DFT results

With PET-OMAD-S (machine-learned potential), we obtain for the (11-20) surface of Rh3Zn2Sb (space group P-3m1) (4.3 Å film) a surface energy per unit area of 1.4 J m-2.
Calculations on the (100) surface of InGa2P3 (space group C2) (17.7 Å film) with HSE06 yield a surface energy per unit area of 0.8 J m-2.
Calculations on a (110)-oriented surface of NiCu3 (space group P4/mmm) (7.1 Å film) with mBEEF (remark: doubtful: it includes the strain energy of another functional's geometry) yield a surface energy per unit area of 1.7 J m-2.
With PBEsol, we obtain for the (11-20) surface of Ni3AgAl4 (space group R3m) (6.8 Å film) a surface energy per unit area of 1.4 J m-2.
Calculations on the (010) surface of CdHg2STe2 (space group Cmc21) (7.7 Å film) with LDA (remark: doubtful: it includes the strain energy of another functional's geometry) yield a surface energy per unit area of 0.3 J m-2.
With PET-OMat-S (machine-learned potential), we obtain for the (100) surface of CaNiPN (space group P4/nmm) (10.9 Å film) a surface energy per unit area of 1.2 J m-2.
Calculations on the (110) surface of Tl4ZrTe4 (space group C2/m) (4.0 Å film) with PBEsol yield a surface energy per unit area of 0.4 J m-2.
With PET-MAD-S 1.6 (machine-learned potential), we obtain for a (001)-oriented surface of Au6Ag5In (space group Immm) (6.1 Å film) a surface energy per unit area of 1.1 J m-2.
With PBEsol, we obtain for a (11-20)-oriented surface of Be2Zn3Se5 (space group R3m) (5.8 Å film) a surface energy per unit area of 0.5 J m-2.
Calculations on the (100) surface of LaPt3Sb (space group I4mm) (12.5 Å film) with r2SCAN yield a surface energy per unit area of 1.0 J m-2.
With r2SCAN, we obtain for the (100) surface of Tl2HgSiSe4 (space group I-42m) (11.9 Å film) a surface energy per unit area of 0.2 J m-2.
With r2SCAN, we obtain for a (110)-oriented surface of CuAsO4 (space group I41md) (9.0 Å film) a surface energy per unit area of 0.5 J m-2.
Calculations on a (10-10)-oriented surface of Y2PdAs2 (space group P63mc) (14.7 Å film) with r2SCAN yield a surface energy per unit area of 1.5 J m-2.
With r²SCAN+D3(BJ), we obtain for a (110)-oriented surface of LiScPdSn (space group F-43m) (6.8 Å film) a surface energy per unit area of 1.5 J m-2.
With MACE-MPA-0 (machine-learned potential), we obtain for a (010)-oriented surface of Sc2AgGa2 (space group C2/m) (4.2 Å film) a surface energy per unit area of 1.2 J m-2.
Calculations on the (010) surface of CsRbHOCl (space group Cm) (8.6 Å film) with PBEsol yield a surface energy per unit area of 0.2 J m-2.